First-principles data

| Compound | Space group | Method | Bulk modulus B [GPa] |
|---|---|---|---|
| Ba1 Mg2 S3 | Immm, #71 | DFT (r2SCAN) | 58 |